DFT results

amorphous phase of In-Ga-Zn-O with 2:1:1 cation stoichiometry, Ga atom (bonded to 5 O; 2.50 Å from the defect) at interstitial H (charge +1; as a hydroxyl; nearest metals In at 2.5 Å, In at 2.5 Å, Ga at 2.5 Å, Ga at 2.5 Å and In at 2.9 Å) by DFT-r2SCAN (remark: not checked against measurements; a learned potential made the glass; without the cell's charged background, about 0.2 eV higher per unit of positive charge; with the core hole its sign may differ) → initial-state Ga 1s binding-energy shift (relative to its element's mean in the defect-free film) 0.42 eV, initial-state Ga 1s binding-energy shift (relative to the same atom without the defect) 0.11 eV
the reaction MoO2(acac)2(g) + 6 SiH4(g) → Mo(s) + 10/3 CH3CCH(g) + 6 SiO(g) + 37/3 H2(g), acac: acetylacetonate by optB88-vdW//rev-vdW-DF2 (remark: this method missed its lab check, putting depositions too far uphill) → electronic reaction energy 13.63 eV, reaction free energy with each gas at 1 bar (200 °C) 2.86 eV, reaction free energy with each gas at 1 bar (300 °C) 0.84 eV, reaction free energy with each gas at 1 bar (400 °C) -1.18 eV
zincblende CdS, vanadium incorporated on the Cd sublattice by DD-RSH-CAM (remark: this method missed its lab check) → highest stable charge 1 e, lowest stable charge 0.00 e
bare Pd(111) slab, surface Pd atom (bonded to 9 Pd, and to Co of the adsorbate; 0.1 Å above the adsorbate-free surface's top heavy atom; one of 2 alike) beside the adsorbed product of the step CoCp(CO)2 → Co(C5H5)(CO)* + CO*, coverage 0.95 per nm² by PBEsol ΔSCF on r2SCAN+rVV10 geometries (remark: its lab check passed, but had no case like this; may be in another magnetic state; the product may have lower forms) → core-level Pd 3d5/2 binding energy (from the Fermi level, calibrated to one measured line) 335.14 eV, core-level Pd 3d5/2 binding-energy shift (relative to the substrate's own line) 0.05 eV
GaSb (gallium antimonide), Al_i center, charge +1, no free-carrier scattering, 1e20 defects/cm³ by PBEsol (partly with r2SCAN force constants) + T-matrix and Boltzmann transport (remark: the same calculation in r2SCAN missed its lab check on dopants that give free carriers; the defect's scattering is probably a little low; from a small supercell, whose images affect the defect strongly; the host's gap nearly or wholly closes in this functional) → reduction of the lattice thermal conductivity at 300 K 39 %, added thermal resistivity at 300 K 21 m K/kW
NaCl-type ZnO with 16.7% Na and 16.7% Y substitution on the cation sublattice, stress-free, one quasi-random Zn32Na8Y8O48 cell by DFT (LDA) (remark: not checked against measurements) → lattice constant a 4.379 Å
amorphous In-Ga mixed oxide with a molar In-to-Ga ratio of 1:2, O atom (bonded to 3 Ga; 3.93 Å from the defect) at an O vacancy holding one H (charge -1; as H on metal; the missing O was bonded to 1 In and 3 Ga; nearest metals Ga at 1.4 Å, Ga at 2.0 Å, Ga at 2.3 Å, In at 3.1 Å and Ga at 3.3 Å) by DFT-r2SCAN (remark: not checked against measurements; a learned potential made the glass; metals trap two of the electrons, and in HSE06 such forms are almost never as stable as charge +1; without the cell's charged background, about 0.2 eV higher per unit of positive charge; with the core hole its sign may differ) → initial-state O 1s binding-energy shift (relative to its element's mean in the defect-free film) -0.73 eV, initial-state O 1s binding-energy shift (relative to the same atom without the defect) 0.07 eV
cell of 16 CaO formula units in the NaCl structure with 1 Mg substituting for Ca, stress-free, space group Im-3m by HSE06 on r2SCAN+rVV10 geometries (remark: not checked against measurements) → calculated band gap 5.4 eV
β-Si3N4, (Al_Si–Si_N) defect complex, on the N site with 3 Si neighbours at a mean 1.73 Å, net spin 1 μB at charge +1 and 0 μB at charge 0 by DFT-r2SCAN (remark: one charge is never the lowest (negative U); the pair isn't bound at some charges; such energies were too low in their lab check) → vertical emission energy if radiative (electron capture at charge +1) 2.71 eV, vertical photoionization energy (electron release from charge 0) 4.59 eV, vertical emission energy if radiative (hole capture at charge 0) 0.39 eV, vertical photoionization energy (hole release from charge +1) 2.28 eV
layered hexagonal (held flat) ZnO with Mn on 4.17% of the cation sites, stress-free, one quasi-random Zn46Mn2O48 cell by r2SCAN+rVV10 → volume per cation site 22.51 Å³, c/a ratio 1.301, net spin moment of the cell (from a start with parallel spins) 10 μB
pristine GaP(110) surface, etch step (*Cl)(*PCl)GaCl2 → the surface without it + GaCl3(g) (GaCl3 leaving; once the site has reacted with 3 Cl2), 1.25 nm² cell by HSE06-D3(BJ)//r2SCAN+rVV10 (remark: not checked against measurements) → reaction energy (to the separated products) 1.47 eV
an Al vacancy near the interface of SiO2 on the polar faces of Al0.25Ga0.75N, 5.8 Å into the Al0.25Ga0.75N from interface 1, the metal face, (0001), of Al0.25Ga0.75N against SiO2, at a site bonded to 4 N by HISS (remark: one site in one model; not converged with the cell's size; an unsure charge correction; the same calculation in HSE06 missed its lab check) → transition level above valence band of Al0.25Ga0.75N (-2/-3) 2.79 eV